Computed values

Within r2SCAN meta-GGA, Tl3PO4 in P6_3, #173 is found to have a formation energy of -1.7 eV/atom.

W2Re4Ir in Cmcm was studied in r2SCAN meta-GGA, where its formation energy equals 0.0 eV/atom.

Within r2SCAN meta-GGA, Ba4RuSi in P4/nmm, #129 is found to have a formation energy of -0.3 eV/atom.

Experiment gives WTe2 (Pmn21) a formation enthalpy of -38 kJ/mol, or -0.131 eV/atom (single crystal, 298.15 K, fluorine combustion calorimetry). Within r2SCAN+rVV10, 2H-WTe2 in P6_3/mmc, #194 is found to have a formation energy of -0.1 eV/atom.

Within r2SCAN meta-GGA, ErTaRu2 in Fm-3m, #225 is found to have a formation energy of -0.5 eV/atom.

TlMnO2 in P-1 was studied in r2SCAN meta-GGA, where its formation energy equals -1.5 eV/atom.

LiMgCr(PO4)2 in Cm, #8 was studied in r2SCAN+U, where its formation energy equals -2.7 eV/atom.

Experimentally, MoO3 (Pnma) has a formation enthalpy of -744.6 kJ/mol, or -1.929 eV/atom (298 K). MoO3 in Cmcm (no spin) was studied in HSE06 hybrid DFT, where its formation energy equals -1.9 eV/atom.

Within r2SCAN meta-GGA, LiCoB4 in Cmmm, #65 is found to have a formation energy of -0.1 eV/atom.

Experimentally, Mn5Al8 (R3m) has a formation enthalpy of -40.8 kcal/mol (298 K). Within r2SCAN meta-GGA, rhombohedral Mn5Al8 is found to have a formation energy of -0.2 eV/atom.

Ti6NbN7 in R-3, #148 was studied in r2SCAN meta-GGA, where its formation energy equals -1.8 eV/atom.

Within r2SCAN meta-GGA, KTaO2 in R3m is found to have a formation energy of -2.3 eV/atom.

As measured, AlN (wurtzite, P63mc) has a formation enthalpy of -318.4 kJ/mol (300 K). Within r2SCAN meta-GGA, AlN in P4332 is found to have a formation energy of -0.9 eV/atom.

Within r2SCAN meta-GGA, CaMn2Si2 in I4/mmm, #139 is found to have a formation energy of -0.5 eV/atom.

Within r2SCAN+rVV10, KNbTe2 in P6_3/mmc, #194 is found to have a formation energy of -0.8 eV/atom.

W14O37N in Pmmm, #47 (nonmagnetic calculation) was studied in r2SCAN meta-GGA, where its formation energy equals -2.2 eV/atom.

Within r2SCAN meta-GGA, Hf3ON3 in I-43m, #217 is found to have a formation energy of -2.2 eV/atom.

luzonite-type In0.75Ga0.25As in P-43m, #215 was studied in r2SCAN+rVV10, where its formation energy equals -0.4 eV/atom.

In experiments on InS (Pnnm), the formation enthalpy is -138.1 kJ/mol (298.15 K). Within r2SCAN meta-GGA, InS in Pnnm is found to have a formation energy of -0.7 eV/atom.

CaLaAs2 in P6_3/mmc, #194 was studied in r2SCAN meta-GGA, where its formation energy equals -1.5 eV/atom.

Measurements on ZnSiP2 (I-42d) find a formation enthalpy of -123.9 kJ/mol. chalcopyrite ZnSiP2 in I-42d was studied in r2SCAN meta-GGA, where its formation energy equals -0.4 eV/atom.

Within r2SCAN meta-GGA, VMn5Al2Si10 in C2 is found to have a formation energy of -0.2 eV/atom.

CoOs2As4P2 in P-1 was studied in r2SCAN meta-GGA, where its formation energy equals -0.4 eV/atom.

BaMg2Cd2Te5 in P-4m2, #115 was studied in r2SCAN meta-GGA, where its formation energy equals -1.0 eV/atom.